## Mg3Ag2Ga9 intermetallic (#12), (010) slab, 9.6 Å slab
PBEsol results
WF: 4.38 eV

## Sr2InSn intermetallic (#225), (110) slab, 8.5 Å slab
HSE06 results
WF: 3.29 eV

## ordered Hf0.8Ti0.2N(001) (#87), 4.5 Å slab
r2SCAN results
WF: 2.76 eV

## rock-salt neptunium monotelluride(110), 4.3 Å slab
r2SCAN+SOC results
WF: 3.42 eV

## Ta3Ru2Al intermetallic (#123), (110) slab, 6.3 Å slab
HSE12s+SOC results
WF: 4.63 eV

## Ir5Rh4 intermetallic (#139), (100) slab, 16.1 Å slab
HSE06 results
WF: 4.60 eV

## VRh intermetallic (#65), (100) slab, 14.4 Å slab
HSE06 results
WF: 4.59 eV

## MgPt2Si2 (magnesium platinum silicide) (#12), (010) slab, 10.3 Å slab
HSE06 results
WF: 4.28 eV

## CoAuAgSn2 intermetallic (#156), (11-20) slab, 4.3 Å slab
PBEsol results
remark: doubtful: the cells may differ in a second way, such as a distortion that only some of them made, so their differences needn't come from the stated change
WF: 4.24 eV

## Co3Ni2Al5 intermetallic (#123), (101) slab, 11.1 Å slab
r2SCAN results
WF: 4.19 eV

## Sr8Ag intermetallic (#139), (001) slab, 6.6 Å slab
r2SCAN results
remark: doubtful: the k-mesh, or the interpolation on it, may be too coarse
WF: 2.57 eV

## ordered NiTe0.5Se1.5, two-dimensional crystal
r2SCAN+rVV10 results
WF: 4.92 eV